DFT results

Q: What does r²SCAN+U give for FeMgO₆Te (P312, No. 149)?
A: The vibrational entropy at 50 K is 6.3 J/(mol K).

Q: What does HSE06+SOC give for holes in CaNPSr₂ (P4/mmm, No. 123)?
A: The Seebeck coefficient at 300 K and a carrier concentration of 1e+18 cm⁻³ is 436 μV K⁻¹, the Seebeck coefficient at 300 K and a carrier concentration of 1e+19 cm⁻³ is 246 μV K⁻¹, the Seebeck coefficient at 300 K and a carrier concentration of 1e+20 cm⁻³ is 98 μV K⁻¹ and the Seebeck coefficient at 300 K and a carrier concentration of 1e+21 cm⁻³ is 33 μV K⁻¹.

Task: estimate the r2SCAN meta-GGA result for the sodium bismuth fluoride Na₂BiF₆ (P4₂/mnm, No. 136).
Answer: CBM effective mass 6.40 mₑ

Task: estimate the r²SCAN+SOC result for Co2Si (Pbcm).
Answer: magnetic anisotropy energy density 0.14 MJ/m³ and magnetic anisotropy energy (MAE) 0.014 meV per magnetic atom